formula, case, method, remark, defect level (+1/-1) above E_V of a-In₃GaZn₂O₈ [eV]
zinc on the aluminum site near the interface of a-Al₂O₃ on a-In₃GaZn₂O₈, "layer: amorphous Al₂O₃, distance from interface 2: 1.2 Å, bonded atoms: 4 O", HISS, one site in one model; involves a charge at which the stack's own anions bond to each other; the same calculation in HSE06 missed its lab check, 1.29